Computed values

## YRhZnSi2 in I-4m2
DFT (r2SCAN) results
EFG V<sub>zz</sub> (Y): 1.17 ×10²¹ V/m²
EFG asymmetry (Y): 0.00
EFG V<sub>zz</sub> (Rh): -3.61 ×10²¹ V/m²
EFG asymmetry (Rh): 0.00
EFG V<sub>zz</sub> (Zn): 0.67 ×10²¹ V/m²
EFG asymmetry (Zn): 0.00

## YRh<sub>4</sub>B in P6/mmm, No. 191
DFT (r2SCAN) results
EFG V<sub>zz</sub> (B): -0.54 ×10²¹ V/m²
EFG asymmetry (B): 0.00
magnitude of the B quadrupole coupling constant: 0.532 MHz
highest ν<sub>NQR</sub>(B): 0.266 MHz

## WMo<sub>2</sub>Te<sub>4</sub>Se<sub>2</sub> in P-6m2, No. 187
r2SCAN+rVV10 results
EFG V<sub>zz</sub> (Se): -10.6 ×10²¹ V/m²
EFG asymmetry (Se): 0.00

## antiperovskite MgCo<sub>3</sub>C
DFT (r2SCAN) results
EFG V<sub>zz</sub> (Mg): 0.15 ×10²¹ V/m²
EFG asymmetry (Mg): 0.00
magnitude of the Mg quadrupole coupling constant: 0.723 MHz
highest ν<sub>NQR</sub>(Mg): 0.217 MHz
EFG V<sub>zz</sub> (Co): -4.14 ×10²¹ V/m²
EFG asymmetry (Co): 0.77

## YMnCoSi<sub>2</sub> in I-4m2, No. 119
DFT (r2SCAN) results
EFG V<sub>zz</sub> (Y): -1.51 ×10²¹ V/m²
EFG asymmetry (Y): 0.00
EFG V<sub>zz</sub> (Mn): 0.48 ×10²¹ V/m²
EFG asymmetry (Mn): 0.00
magnitude of the Mn quadrupole coupling constant: 3.83 MHz
highest ν<sub>NQR</sub>(Mn): 1.15 MHz

## BaPb<sub>2</sub>O<sub>2</sub>Te in P2<sub>1</sub>/m, No. 11
r2SCAN+rVV10 results
EFG V<sub>zz</sub> (Ba): 5.67 ×10²¹ V/m²
EFG asymmetry (Ba): 0.02
magnitude of the Ba quadrupole coupling constant: 32.4 MHz
highest ν<sub>NQR</sub>(Ba): 16.2 MHz
EFG V<sub>zz</sub> (O): 6.05 ×10²¹ V/m²
EFG asymmetry (O): 0.73

## Sr<sub>2</sub>Mg<sub>4</sub>Au<sub>3</sub>Zn in P-4m2, No. 115
DFT (r2SCAN) results
EFG V<sub>zz</sub> (Sr): 1.30 ×10²¹ V/m²
EFG asymmetry (Sr): 0.10
magnitude of the Sr quadrupole coupling constant: 9.59 MHz
highest ν<sub>NQR</sub>(Sr): 1.60 MHz

## Sr2DySbO6 in P21/c
DFT (r2SCAN) results
EFG V<sub>zz</sub> (Sr): -4.66 ×10²¹ V/m²
EFG asymmetry (Sr): 0.42
magnitude of the Sr quadrupole coupling constant: 34.4 MHz
highest ν<sub>NQR</sub>(Sr): 5.65 MHz
EFG V<sub>zz</sub> (Sb): 0.82 ×10²¹ V/m²
EFG asymmetry (Sb): 0.90

## Na<sub>5</sub>InCl<sub>8</sub> in Cmmm, No. 65
r2SCAN+rVV10 results
EFG V<sub>zz</sub> (In): 3.83 ×10²¹ V/m²
EFG asymmetry (In): 0.06
magnitude of the In quadrupole coupling constant: 71.5 MHz
highest ν<sub>NQR</sub>(In): 11.9 MHz

## CaLa3Co in C2/m
DFT (r2SCAN) results
EFG V<sub>zz</sub> (Ca): 0.83 ×10²¹ V/m²
EFG asymmetry (Ca): 0.07
magnitude of the Ca quadrupole coupling constant: 0.814 MHz
highest ν<sub>NQR</sub>(Ca): 0.174 MHz
EFG V<sub>zz</sub> (Co): -10.4 ×10²¹ V/m²
EFG asymmetry (Co): 0.67

## Mn<sub>2</sub>Pd<sub>5</sub>Si in Pbam, No. 55
DFT (r2SCAN) results
EFG V<sub>zz</sub> (Mn): 0.86 ×10²¹ V/m²
EFG asymmetry (Mn): 0.45
magnitude of the Mn quadrupole coupling constant: 6.86 MHz
highest ν<sub>NQR</sub>(Mn): 1.98 MHz
EFG V<sub>zz</sub> (Si): 2.34 ×10²¹ V/m²
EFG asymmetry (Si): 0.19

## Ag<sub>2</sub>UO<sub>2</sub>(PO<sub>4</sub>)<sub>2</sub> in C2/m, No. 12
DFT (r2SCAN) results
EFG V<sub>zz</sub> (Ag): -5.97 ×10²¹ V/m²
EFG asymmetry (Ag): 0.51
EFG V<sub>zz</sub> (P): -2.20 ×10²¹ V/m²
EFG asymmetry (P): 0.41

## Sr<sub>3</sub>Ga<sub>9</sub>Al<sub>2</sub> in Immm, No. 71
DFT (r2SCAN) results
EFG V<sub>zz</sub> (Al): -1.21 ×10²¹ V/m²
EFG asymmetry (Al): 0.92
magnitude of the Al quadrupole coupling constant: 4.29 MHz
highest ν<sub>NQR</sub>(Al): 1.15 MHz

## Sc<sub>5</sub>RhAg<sub>4</sub> in P4/mmm, No. 123
DFT (r2SCAN) results
EFG V<sub>zz</sub> (Rh): -1.05 ×10²¹ V/m²
EFG asymmetry (Rh): 0.00

## ScTeS in Cmcm, No. 63
r2SCAN+rVV10 results
EFG V<sub>zz</sub> (Sc): -0.76 ×10²¹ V/m²
EFG asymmetry (Sc): 0.20
magnitude of the Sc quadrupole coupling constant: 4.05 MHz
highest ν<sub>NQR</sub>(Sc): 0.863 MHz
EFG V<sub>zz</sub> (Te): 63.1 ×10²¹ V/m²
EFG asymmetry (Te): 0.38

## Na<sub>5</sub>CaTaP<sub>4</sub> in Cc, No. 9
DFT (r2SCAN) results
EFG V<sub>zz</sub> (Ca): -2.14 ×10²¹ V/m²
EFG asymmetry (Ca): 0.32
magnitude of the Ca quadrupole coupling constant: 2.12 MHz
highest ν<sub>NQR</sub>(Ca): 0.448 MHz
EFG V<sub>zz</sub> (Ta): -4.92 ×10²¹ V/m²
EFG asymmetry (Ta): 0.68